- NbAgCu4 (F-43m): SevenNet-0 (machine-learned potential) min. optical phonon freq. at Γ (imag. as negative) 69.09 cm-1
- orthorhombic Be1 Se3 Te1 Zn3 (Pmm2): HSE06 min. optical phonon freq. at Γ (imag. as negative) 52.90 cm-1